First-principles data

Calculations on octylphosphonic acid adsorbed on a-SiO₂ with an OH site density of 4.1 sites/nm² (in-plane cell area 2.90 nm²) with transition-state theory on optB88-vdW//r2SCAN+rVV10 (remark: not checked against measurements; one patch of a glass that a learned potential made; the slab has a lower form) yield an Arrhenius activation energy for molecular desorption (250 °C) of 1.94 eV, a lg(k_des/s⁻¹), molecular desorption, T = 150 °C of -1.9, a lg(k_des/s⁻¹), molecular desorption, T = 250 °C of 2.5, a lg(k_des/s⁻¹), molecular desorption, T = 350 °C of 5.5 and a lg(k_des/s⁻¹), molecular desorption, T = 450 °C of 7.7.
Calculations on (cyclopentadienyl)tris(dimethylamido)hafnium adsorbed on a full inhibitor layer of isopropanol (bound by iPrOH → C3H7O* + ½ H2; 4.0 per nm²), less one molecule per cell, on clean tungsten (110) surface (in-plane cell area 1.48 nm²) with transition-state theory on r2SCAN+rVV10 (remark: not checked against measurements; with estimated vibrations) yield an Arrhenius activation energy for molecular desorption (250 °C) of 0.64 eV, a base-10 logarithm of the Arrhenius A factor for non-dissociative desorption in s⁻¹ at 250 °C of 19.1, a lg(k_des/s⁻¹), molecular desorption, T = 150 °C of 11.4 and a lg(k_des/s⁻¹), molecular desorption, T = 250 °C of 12.9.
With transition-state theory on ωB97M-V//r2SCAN+rVV10, we obtain for (3-aminopropyl)triethoxysilane adsorbed on non-crystalline Si₃N₄ with 4.3 surface NH₂ and 4.3 surface NH per square nanometer (in-plane cell area 1.16 nm²) (remark: not checked against measurements; crowded by its periodic images; one patch of a glass that a learned potential made; the slab has a lower form) an Arrhenius activation energy for molecular desorption (250 °C) of 1.30 eV, a lg(k_des/s⁻¹), molecular desorption, T = 150 °C of 5.2, a lg(k_des/s⁻¹), molecular desorption, T = 250 °C of 8.1, a lg(k_des/s⁻¹), molecular desorption, T = 350 °C of 10.1 and a lg(k_des/s⁻¹), molecular desorption, T = 450 °C of 11.6.
Calculations on HfCl4 adsorbed on a full inhibitor layer of HCOOH (bound by HCOOH → CHO2* + ½ H2; 7.6 per nm²), less one molecule per cell, on clean ruthenium (0001) surface (in-plane cell area 1.57 nm²) with transition-state theory on optB88-vdW//r2SCAN+rVV10 (remark: not checked against measurements; the inhibitors move aside, over an unknown barrier; with estimated vibrations) yield an Arrhenius activation energy for molecular desorption (250 °C) of 1.69 eV, a lg(k_des/s⁻¹), molecular desorption, T = 150 °C of -3.2, a lg(k_des/s⁻¹), molecular desorption, T = 250 °C of 0.7 and a lg(k_des/s⁻¹), molecular desorption, T = 350 °C of 3.3.
With transition-state theory on ωB97M-V//r2SCAN+rVV10, we obtain for bis(ethylcyclopentadienyl)ruthenium adsorbed on a full inhibitor layer of bis(dimethylamino)dimethylsilane (bound by SiMe2(NMe2)2 + H* → SiC4H12N* + C2H7N; 1.8 per nm²), less one molecule per cell, on amorphous Al2O3 with 7.2 OH per nm² (1.11 nm² cell) (remark: not checked against measurements; one patch of a glass that a learned potential made; the slab has a lower form; with estimated vibrations) an Arrhenius activation energy for molecular desorption (250 °C) of 1.19 eV, a lg(k_des/s⁻¹), molecular desorption, T = 150 °C of 4.0, a lg(k_des/s⁻¹), molecular desorption, T = 250 °C of 6.7 and a lg(k_des/s⁻¹), molecular desorption, T = 350 °C of 8.6.